DFT results

formula  space group  method  remark  result
Y2Ag2Ga  Cmmm  PBEsol  -  near-Fermi-level density of states (DOS, window half-width ≈ 0.2 eV) 0.714 states/eV per atom; shear modulus (VRH average) 26.37 GPa; E_VRH 70.62 GPa; Poisson's ratio (Voigt–Reuss–Hill average) 0.339; longitudinal sound velocity vl (polycrystalline) 3.887 km/s; speed of sound (shear waves, polycrystal) 1.919 km/s
CrCu5  Cmmm  PBEsol  not the ground state  wavenumber of the lowest-lying optical phonon at the Brillouin zone centre (negative if imaginary) 158.0 cm-1
Ca2CuN2  I4/mmm  rev-vdW-DF2  -  calculated Eg 0.00 eV
TiIn3  I4/mmm  PET-OMAD-S (machine-learned potential)  without LO-TO splitting  highest-frequency Γ mode without LO–TO splitting 192 cm-1
TiMoPtAl  Pmmm  SevenNet-0 (machine-learned potential)  -  wavenumber of the lowest-lying optical phonon at the Brillouin zone centre (negative if imaginary) 93.24 cm-1
Cu2In4SbPSe4  C222  rev-vdW-DF2  -  enthalpy of formation -0.29 eV/atom
BaSiF6  R-3  HSE06+BSE  -  lowest direct exciton binding energy 1.782 eV; 589 nm refractive index with excitonic contributions included 1.511
NbRuMo4  Cmmm  HSE06  -  V/N 15.4 Å3/atom